First-principles data

compound	symmetry	system	observed	functional	result
Ga4GeSb2Se	I-42m, #121	-	-	G₀W₀@r2SCAN (with r2SCAN's spin-orbit coupling added)	theoretical direct QP gap (G₀W₀+SOC) 0.43 eV; theoretical ΔE_g (direct minus fundamental, SOC-corrected G0W0) 0.00 eV
CePt3	Pm-3m	-	-	r2SCAN	formation enthalpy -1.0 eV per atom
Bi2Fe4O9	Pbam, #55	gap: own, wavelength: 700, thickness: 200	-	r2SCAN+U	theoretical offset of the absorption edge above E_g 0.14 eV; theoretical E_P at the smallest direct gap 0.02 eV; refractive index at 700 nm 2.42; 700 nm birefringence 0.068
Hf3TiO8	I-42m	-	-	r2SCAN+rVV10	D_calc 9.11 g cm⁻³; energy above the convex hull of competing phases 29 meV atom⁻¹; E_coh 7.69 eV per atom
Ru2Ta	I4/mmm, #139	(1 0 1) surface plane	-	r2SCAN+rVV10	specific surface energy 3.2 J m-2
B20 manganese monosilicide	-	-	density = 5.85 g/cm³ (X-ray)	r2SCAN+rVV10	D_calc 5.87 g cm⁻³; energy above the convex hull of competing phases -15 meV atom⁻¹; E_coh 4.51 eV per atom; total DOS at the Fermi energy 0.24 per eV per atom
AgIn2AsTe2	I-4m2	-	-	HSE06+D3	formation enthalpy -0.3 eV per atom
As4GaIn3	P-43m, #215	(3 1 1) surface plane	-	r2SCAN+rVV10	specific surface energy 0.6 J m-2
chalcopyrite copper gallium telluride	-	temperature: 600, bands: hse06, carriers: holes, doping: 19	-	phonons at Γ and the response to a field (r2SCAN)	DC dielectric constant specified in the AMSET settings 13.5; effective polar optical phonon energy ħω_po 25 meV
garnet-type Ga3Na3O12Te2	-	-	-	r2SCANh	V/N 12 A^3/atom
HgMg2Te3	Imm2, #44	(1 3 2) surface plane	-	r2SCAN	specific surface energy 0.3 J m-2
PdV7	Im-3m, #229	-	-	r2SCAN	theoretical band gap 0.0 eV